DFT results

interstitial N₂ in a-InGaZnO with In:Ga:Zn = 5:1:3, site next to a void, relaxing at q = 0 to an N₂ molecule with no N–metal bonds, Fermi level at the CBM, referenced to gas-phase N₂ | HISS (remark: a learned potential made the glass; not checked against measurements; without dispersion; one site in one model) | E_form, charge state 0 0.76 eV
monoclinic HfO2 (space group P21/c), In on Hf's site next to a vacancy of O, charge +2, spin 1/2, on the O site with 3 Hf at a mean 2.08 Å, about C1 symmetry, nucleus: O with 2 Hf at 2.19 to 2.27 Å, 1 In at 2.20 Å and 1 O at 2.50 Å, with the most spin | r²SCAN on HSE06 geometries (remark: in a test radical the isotropic part was over 25% off the all-electron value) | isotropic hyperfine parameter a for ¹⁷O -84.5 MHz | ¹⁷O anisotropic hfi parameter (A∥ − a)/2 -102 MHz
clean Cu(111) surface, reaction AlEt3 → C6H14Al* + H* (by C-H scission; AlEt3 = triethylaluminium), lateral cell area: 0.88 nm² | RPBE//r²SCAN+rVV10 (remark: r2SCAN+rVV10 missed its lab check on barriers; crowded by its periodic images) | energy barrier with respect to the adsorbed state 0.98 eV | E_TS relative to the separated reactants 1.64 eV
the reaction AlH3(N(CH3)3)* → AlH2(N(CH3)3)* + H* on Al-terminated Al3Ti(110) | optB88-vdW//rev-vdW-DF2 (remark: the same calculation in rev-vdW-DF2 missed its lab check) | E_TS − E_IS, with the adsorbed reactant as initial state 0.11 eV | TS energy vs. gas-phase reactant -1.27 eV
corundum (Al₂O₃), Sn dopant on an Al site (SnAl), direction-averaged, defect charge +1, carrier-phonon scattering not included | PBEsol (partly with r²SCAN force constants) + T-matrix and Boltzmann transport (remark: the same calculation in r2SCAN missed its lab check on dopants that give free carriers; the defect's scattering is probably a little low) | defect concentration n_d that lowers κ_L by 10% at 300 K 2.5e+19 cm^-3 | defect concentration n_d that lowers κ_L by 50% at 300 K 4.6e+20 cm^-3
wz-AlN with a cation-site Cr concentration of 8.33%, relaxed lattice parameters and positions (zero stress), one Al₄₄Cr₄N₄₈ SQS, no configurational averaging | HSE06 | longitudinal bulk acoustic wave velocity along the c axis, open circuit 10.35 km/s
(101)-oriented α-cristobalite SiO₂ with a single-silanol surface concentration of 4.9 × 10¹⁴ cm⁻², N atom (in a molecule with no bond to the surface; bonded to 2 C and Sn) of intact adsorbed Sn(NMe2)4, coverage 0.61 × 10¹⁴ cm⁻² | PBEsol ΔSCF on r²SCAN+rVV10 geometries (remark: its lab check passed, but had no case like this) | N 1s core ionization energy (relative to the vacuum level of the surface with no adsorbate, calibrated using one experimental peak) 404.40 eV
initially bare α-MoO3(010), after adsorbing 1.5 HF per nm², removal of one surface atom as H2O(g), 1.29 nm² cell | RPBE//r²SCAN+rVV10 (remark: not checked against measurements; an upper bound; the slab may be too thin) | removal energy of the most easily removed site found, with surface species providing any ligands 1.10 eV
clean AlN(0001)-2×2 with Al adatoms, reaction H2(g) → H* + H* (dissociative adsorption; H goes to the Al rest atom and H to the Al adatom) at an adatom and the nearest rest atom (bare Al and bare Al), 1.00 nm² cell | HSE06-D3(BJ)//r²SCAN+rVV10 (remark: r2SCAN+rVV10 missed its lab check on barriers) | ΔE‡ relative to the adsorbed reactants 0.13 eV | TS energy relative to isolated reactants -0.25 eV | reverse activation energy 1.32 eV
Lu- and Ta-codoped o-HfO₂ (Pca2₁), Lu at 3.12% and Ta at 3.12% of the cation sublattice, relaxed lattice parameters and positions (zero stress), one Hf₃₀LuTaO₆₄ SQS, no configurational averaging | LDA (remark: not checked against measurements) | average high-frequency dielectric constant ε_∞ 5.18
Si atom adsorbed on the Si-terminated C40-TaSi₂(10-11) surface, terminating atoms displaced, lowest energy found at the periodicity of the truncated bulk | RPBE + transition-state theory with r²SCAN vibrations (remark: the same calculation in r2SCAN missed its lab check on pure metals' adatoms) | base-10 logarithm of the defect diffusion coefficient (cm²/s) across [010] at 300 °C -6.7 | log10 of the surface diffusion coefficient for mass transport times layer thickness, δD_s in cm³/s, at 100 °C across [010] for the stoichiometric crystal -20.5 | log10 of the surface diffusion coefficient for mass transport times layer thickness, δD_s in cm³/s, at 300 °C across [010] for the stoichiometric crystal -16.9 | log10 of the surface diffusion coefficient for mass transport times layer thickness, δD_s in cm³/s, at 400 °C across [010] for the stoichiometric crystal -16.0
Si(100)-(2×1), with one F on each dimer atom, etch step (*Ge)SiF3 + F(g) → *Ge• + SiF4(g) (F• breaking the last Si-Ge back bond, from the Si side; once the site has reacted with 2 F2; Ge in place of two of the site's Si neighbours), 1.18 nm² cell | rev-vdW-DF2//r²SCAN+rVV10 (remark: r2SCAN+rVV10 missed its lab check on barriers; no saddle was found; other bonds change too; semilocal DFT tends to lower or remove radicals' barriers) | overall energy barrier, desorption included (largest energy rise from any state to any later state) 0.36 eV
Cl-adsorbed IrAl(110) surface in the CsCl structure, 1 Cl atom per cell, slab supercell with a 101 Å² surface area per side | PBEsol with spin–orbit coupling + Boltzmann transport (remark: the same calculation in r2SCAN missed its lab check on pure metals; a wider cell would probably scatter more) | surface diffuseness 1 − p (0 = fully specular) 0.270 | ⟨Δρ·d⟩ per surface, average over current directions, thick film 11.73 μΩ cm nm | dρ/d(1/t) per surface in the thick-film limit, J ∥ [001] 5.13 μΩ cm nm | dρ/d(1/t) per surface in the thick-film limit, J ∥ [1-10] 18.16 μΩ cm nm | cross section for diffuse scattering per defect 7.8 Å² | ρt (defective) − ρt (clean), scaled to an areal defect density of 1 nm⁻² 3.37 μΩ cm nm
zincblende AlN with 16.7% B cation substitution, relaxed lattice parameters and positions (zero stress), one Al₄₀B₈N₄₈ SQS, no configurational averaging | r²SCAN+rVV10 (remark: not checked against measurements) | lattice parameter a 4.246 Å
Si₃N₄ (amorphous, 4.3 NH₂ + 4.3 NH per nm²), surface N atom (bonded to H and 2 Si; donating an H bond to N; 1.7 Å below the adsorbate-free surface's top heavy atom) beside reacted CF3COOH (split into C2F3O2 (on Si) and H (on N)), coverage 0.86 × 10¹⁴ cm⁻² | r²SCAN on r²SCAN+rVV10 geometries (remark: one small patch, and a learned potential made the glass; the surface is metastable, as it has a lower form; other products may be lower) | Bader atomic charge q(N) in the electronic ground state -2.04 e | final-state Bader charge of N, including the core-hole charge -1.59 e
SiGe (F-43m) with B on 3.12% of the Ge sites (7.3×10²⁰ cm⁻³), ordered alloy, periodic array of neutral dopants, at the undoped r2SCAN lattice, no spin-orbit coupling | HSE06 on r²SCAN geometries (remark: this method missed its lab check) | calculated doping-induced band gap change between the host-like band edges -0.041 eV